1. Cu₂Pd₆Zn (Fmmm): r²SCAN magnitude of CQ(Zn) 3.30 MHz, highest NQR transition frequency for Zn 0.988 MHz
2. Cd₃NaO₄Rb (Cm): r²SCAN magnitude of CQ(Na) 4.41 MHz, highest NQR transition frequency for Na 2.27 MHz
3. ZrTiRu (P4/nmm): r²SCAN magnitude of CQ(Ti) 3.87 MHz, highest NQR transition frequency for Ti 0.830 MHz, principal EFG component Vzz at the Ru site 0.23 ×10²¹ V/m², ηQ(Ru) 0.00, magnitude of CQ(Ru) 2.61 MHz, highest NQR transition frequency for Ru 0.782 MHz
4. NiSY₂ (Cmcm): r²SCAN magnitude of CQ(S) 0.922 MHz, highest NQR transition frequency for S 0.483 MHz
5. MgNiZn₁₁ (C2/m): r²SCAN magnitude of CQ(Ni) 2.50 MHz, highest NQR transition frequency for Ni 1.41 MHz
6. NiPt3Al2 (Cmmm): r²SCAN magnitude of CQ(Al) 1.94 MHz, highest NQR transition frequency for Al 0.582 MHz
7. C₄H₁₆Cl₂CuN₄O₈ (P-1): r2SCAN+U+rVV10 magnitude of CQ(Cl) 2.03 MHz, highest NQR transition frequency for Cl 1.02 MHz
8. GeHfTe₃ (Pnma): r2SCAN+rVV10 magnitude of CQ(Ge) 14.5 MHz, highest NQR transition frequency for Ge 2.31 MHz
9. ordered Sr₂Sb₀.₅As₀.₅ (P4/mmm): r2SCAN+rVV10 magnitude of CQ(Sb) 2.69 MHz, highest NQR transition frequency for Sb 0.808 MHz, principal EFG component Vzz at the As site 0.15 ×10²¹ V/m², ηQ(As) 0.00, magnitude of CQ(As) 1.15 MHz, highest NQR transition frequency for As 0.577 MHz
10. C₂CaKO₆ (C2/c): r²SCAN magnitude of CQ(Ca) 1.56 MHz, highest NQR transition frequency for Ca 0.334 MHz, principal EFG component Vzz at the C site 2.98 ×10²¹ V/m², ηQ(C) 0.14
11. Ti3NiAl2O (Fd-3m): r²SCAN magnitude of CQ(Ni) 9.93 MHz, highest NQR transition frequency for Ni 4.97 MHz, principal EFG component Vzz at the Al site -0.09 ×10²¹ V/m², ηQ(Al) 0.00, magnitude of CQ(Al) 0.337 MHz, highest NQR transition frequency for Al 0.101 MHz
12. BaNi2F6 (P-31m): r2SCAN+U magnitude of CQ(Ni) 1.82 MHz, highest NQR transition frequency for Ni 0.910 MHz, principal EFG component Vzz at the F site -5.65 ×10²¹ V/m², ηQ(F) 0.56
13. Ba₂F₆Zn (I4/mmm): r²SCAN magnitude of CQ(Zn) 17.0 MHz, highest NQR transition frequency for Zn 5.11 MHz
14. Ca₂Ga₃Sr (Cmmm): r²SCAN magnitude of CQ(Ca) 0.325 MHz, highest NQR transition frequency for Ca 0.070 MHz
15. InPt₂Sc₂ (P4/mbm): r²SCAN magnitude of CQ(In) 200 MHz, highest NQR transition frequency for In 33.3 MHz
16. Fr₂I₆W (Fm-3m): r2SCAN+U+rVV10 magnitude of CQ(I) 715 MHz, highest NQR transition frequency for I 213 MHz
17. Cu₆InO₈ (Fm-3m): r²SCAN magnitude of CQ(In) 26.9 MHz, highest NQR transition frequency for In 4.48 MHz, principal EFG component Vzz at the O site -9.31 ×10²¹ V/m², ηQ(O) 0.20, magnitude of CQ(O) 5.76 MHz, highest NQR transition frequency for O 1.72 MHz
18. Ba2PdPt4Ga3 (P-4m2): r²SCAN magnitude of CQ(Pd) 13.9 MHz, highest NQR transition frequency for Pd 4.16 MHz
19. InMnS₃Zr (Cmcm): r²SCAN magnitude of CQ(In) 51.7 MHz, highest NQR transition frequency for In 8.56 MHz, principal EFG component Vzz at the Zr site 1.89 ×10²¹ V/m², ηQ(Zr) 0.38, magnitude of CQ(Zr) 8.05 MHz, highest NQR transition frequency for Zr 2.35 MHz
20. HfMo (Imma): r²SCAN magnitude of CQ(Mo) 1.53 MHz, highest NQR transition frequency for Mo 0.433 MHz
21. NbPd6Bi (P4/mmm): r²SCAN magnitude of CQ(Bi) 27.6 MHz, highest NQR transition frequency for Bi 4.60 MHz
22. CHf₂InSc (P4/mmm): r²SCAN magnitude of CQ(Hf) 5001 MHz, highest NQR transition frequency for Hf 1068 MHz, principal EFG component Vzz at the In site 0.19 ×10²¹ V/m², ηQ(In) 0.00, magnitude of CQ(In) 3.56 MHz, highest NQR transition frequency for In 0.594 MHz
23. I-phase Cu₂MoS₄: r2SCAN+rVV10 magnitude of CQ(Mo) 1.76 MHz, highest NQR transition frequency for Mo 0.527 MHz, principal EFG component Vzz at the S site 3.42 ×10²¹ V/m², ηQ(S) 0.90, magnitude of CQ(S) 5.74 MHz, highest NQR transition frequency for S 3.24 MHz
24. Nb₂SnTa (P4₂/mmc): r²SCAN magnitude of CQ(Nb) 56.8 MHz, highest NQR transition frequency for Nb 9.29 MHz, principal EFG component Vzz at the Sn site 2.31 ×10²¹ V/m², ηQ(Sn) 0.10